| crystal | space group | system | functional | remark | result |
|---|---|---|---|---|---|
| HfTeSe2 | - | free-standing 2D crystal | DFT-r2SCAN | - | N(E) within ~0.2 eV of EF 0.059 states/eV per atom |
| VFeS2F2 | Pmm2 | - | SCAN | - | N(E) within ~0.2 eV of EF 0.586 states/eV per atom; spin polarization near the Fermi level 6.63 %; maximum spin magnetic moment on a single atom 2.908 μB |
| IrAl | Pm-3m | at the lattice parameters of CoAl | DFT-r2SCAN | - | N(E) within ~0.2 eV of EF 0.137 states/eV per atom |
| MgCd2CoO4 | R3m | - | DFT-PBEsol | not the ground state; doubtful | N(E) within ~0.2 eV of EF 0.258 states/eV per atom; spin polarization near the Fermi level -86.59 % |
| Au4PbGeP4 | Amm2 | - | DFT-PBE | - | N(E) within ~0.2 eV of EF 0.327 states/eV per atom |
| Ti3PtAl4 | Pm | on the lattice of Ti3PtSi4 | WC | - | N(E) within ~0.2 eV of EF 0.545 states/eV per atom |
| WMoP2I2 | P-6m2 | - | DFT-r2SCAN | - | N(E) within ~0.2 eV of EF 0.673 states/eV per atom |
| BaRuO2Se | P4/mmm | under 15 GPa | DFT-PBEsol | - | N(E) within ~0.2 eV of EF 0.829 states/eV per atom; spin polarization near the Fermi level 7.28 % |
| B1 niobium carbide | - | - | DFT-PBEsol | - | N(E) within ~0.2 eV of EF 0.369 states/eV per atom; mean Fermi speed 8.072 10⁵ m/s |
| PtNi3GeSi3 | Pm | uniaxial strain ∥ [001]: +1.5% | DFT (LDA) | - | N(E) within ~0.2 eV of EF 0.350 states/eV per atom |
| Ir5CoSi2Ge | Pm | - | DFT-PBEsol | - | N(E) within ~0.2 eV of EF 0.785 states/eV per atom; spin polarization near the Fermi level 1.31 %; maximum spin magnetic moment on a single atom 0.886 μB |
| K2PdPbO4 | I-4m2 | - | DFT-PBE | - | N(E) within ~0.2 eV of EF 0.299 states/eV per atom |
| tantalum disulfide | - | free-standing 2D crystal, biaxial strain ε∥ = +1% | MS2 | - | N(E) within ~0.2 eV of EF 0.764 states/eV per atom; ΔE vs. the undeformed cell 3.164 meV atom⁻¹; mean in-plane stress (σxx + σyy)/2 (negative in compression) 1.620 N/m |
| GaAlNP | Pmm2 | - | rev-vdW-DF2 | doubtful | N(E) within ~0.2 eV of EF 0.037 states/eV per atom |
| WC-type tantalum carbide | - | - | DFT (LDA) | - | N(E) within ~0.2 eV of EF 0.780 states/eV per atom; mean Fermi speed 3.859 10⁵ m/s |
| MnFe4Pd2Ni3 | P4mm | - | DFT-PBEsol | - | N(E) within ~0.2 eV of EF 0.793 states/eV per atom; spin polarization near the Fermi level -51.20 %; maximum spin magnetic moment on a single atom 3.354 μB |